Simulation summary

According to r2SCAN+rVV10 with HSE06 band edges, a film of cubic calcium fluoride (110) on tetragonal magnesium fluoride (100) has a valence band offset ΔE<sub>v</sub> (positive if lower in MgF<sub>2</sub>) of -0.448 eV and a conduction band offset ΔE<sub>c</sub> (positive if lower in MgF<sub>2</sub>) of -0.587 eV.
According to r2SCAN+rVV10 with HSE06 band edges, a film of cubic lithium hydride (100) on cubic silicon(100), coincidence cell 3 has a valence band offset ΔE<sub>v</sub> (positive if lower in Si) of -2.03 eV and a conduction band offset ΔE<sub>c</sub> (positive if lower in Si) of 0.816 eV.
According to r2SCAN+rVV10 with HSE06 band edges, a film of cubic lithium chloride (100) on tetragonal palladium(II) selenide (001) has a valence band offset ΔE<sub>v</sub> (positive if lower in PdSe) of -2.86 eV and a conduction band offset ΔE<sub>c</sub> (positive if lower in PdSe) of 4.13 eV.
According to r2SCAN+rVV10 with HSE06 band edges, a film of tetragonal hafnium germanate (001) on hafnium oxide (100) (Pca2<sub>1</sub>) has a valence band offset ΔE<sub>v</sub> (positive if lower in HfO<sub>2</sub>) of -0.496 eV and a conduction band offset ΔE<sub>c</sub> (positive if lower in HfO<sub>2</sub>) of -0.294 eV.
At the r2SCAN+rVV10 with HSE06 band edges level, a film of rhombohedral magnesium titanate (01-12) on orthorhombic gadolinium scandate (110) (remark: 4f levels left out) shows a valence band offset ΔE<sub>v</sub> (positive if lower in GdScO<sub>3</sub>) of -0.704 eV and a conduction band offset ΔE<sub>c</sub> (positive if lower in GdScO<sub>3</sub>) of -1.72 eV.
According to r2SCAN+rVV10 with HSE06 band edges, a film of cubic xenon(111) on cubic barium fluoride (111) has a valence band offset ΔE<sub>v</sub> (positive if lower in BaF<sub>2</sub>) of 0.826 eV and a conduction band offset ΔE<sub>c</sub> (positive if lower in BaF<sub>2</sub>) of -1.04 eV.
According to r2SCAN+rVV10 with HSE06 band edges, a film of orthorhombic strontium zinc oxide (100) on hexagonal Al<sub>4</sub>SiC<sub>4</sub>(10-10) has a valence band offset ΔE<sub>v</sub> (positive if lower in Al<sub>4</sub>SiC<sub>4</sub>) of -0.512 eV and a conduction band offset ΔE<sub>c</sub> (positive if lower in Al<sub>4</sub>SiC<sub>4</sub>) of 1.41 eV.
According to r2SCAN+rVV10 with HSE06 band edges, a film of orthorhombic barium bromide (100) on cubic strontium selenide (100) has a valence band offset ΔE<sub>v</sub> (positive if lower in SrSe) of -2.25 eV and a conduction band offset ΔE<sub>c</sub> (positive if lower in SrSe) of -0.00232 eV.
According to r2SCAN+rVV10 with HSE06 band edges, Pnna SnWO4(010) on Cmcm Ta3N5(001), fit 2 has a valence band offset ΔE<sub>v</sub> (positive if lower in Ta<sub>3</sub>N<sub>5</sub>) of -0.0797 eV and a conduction band offset ΔE<sub>c</sub> (positive if lower in Ta<sub>3</sub>N<sub>5</sub>) of -0.537 eV.
According to r2SCAN+rVV10 with HSE06 band edges, Fm-3m KCl(100) on I-4 ZnIn2Te4(001), fit 2 has a valence band offset ΔE<sub>v</sub> (positive if lower in ZnIn<sub>2</sub>Te<sub>4</sub>) of -3.70 eV and a conduction band offset ΔE<sub>c</sub> (positive if lower in ZnIn<sub>2</sub>Te<sub>4</sub>) of 1.45 eV.
At the r2SCAN+rVV10 with HSE06 band edges level, a film of hexagonal silver cobalt oxide (0001) on tetragonal platinum(II) sulfide (101) shows a valence band offset ΔE<sub>v</sub> (positive if lower in PtS) of -0.520 eV and a conduction band offset ΔE<sub>c</sub> (positive if lower in PtS) of 0.708 eV.
According to r2SCAN+rVV10 with HSE06 band edges, F-43m GaN(110) on Fd-3m La2Hf2O7(110) has a valence band offset ΔE<sub>v</sub> (positive if lower in La<sub>2</sub>Hf<sub>2</sub>O<sub>7</sub>) of 0.838 eV and a conduction band offset ΔE<sub>c</sub> (positive if lower in La<sub>2</sub>Hf<sub>2</sub>O<sub>7</sub>) of -2.06 eV.
At the r2SCAN+rVV10 with HSE06 band edges level, a film of tetragonal zirconium germanate (001) on tetragonal hafnium germanate (001) shows a valence band offset ΔE<sub>v</sub> (positive if lower in HfGeO<sub>4</sub>) of -0.0502 eV and a conduction band offset ΔE<sub>c</sub> (positive if lower in HfGeO<sub>4</sub>) of -0.471 eV.
According to r2SCAN+rVV10 with HSE06 band edges, a film of orthorhombic phosphorus(010) on hexagonal molybdenum diselenide (0001) has a valence band offset ΔE<sub>v</sub> (positive if lower in MoSe<sub>2</sub>) of 0.873 eV and a conduction band offset ΔE<sub>c</sub> (positive if lower in MoSe<sub>2</sub>) of -0.136 eV.
According to r2SCAN+rVV10 with HSE06 band edges, Fm-3m KCl(100) on F-43m ZrCoBi(100) has a valence band offset ΔE<sub>v</sub> (positive if lower in ZrCoBi) of -5.15 eV and a conduction band offset ΔE<sub>c</sub> (positive if lower in ZrCoBi) of 0.149 eV.
At the r2SCAN+rVV10 with HSE06 band edges level, a film of trigonal germanium nitride (10-10) on tetragonal copper gallium sulfide (101) shows a valence band offset ΔE<sub>v</sub> (positive if lower in CuGaS<sub>2</sub>) of -0.884 eV and a conduction band offset ΔE<sub>c</sub> (positive if lower in CuGaS<sub>2</sub>) of 0.755 eV.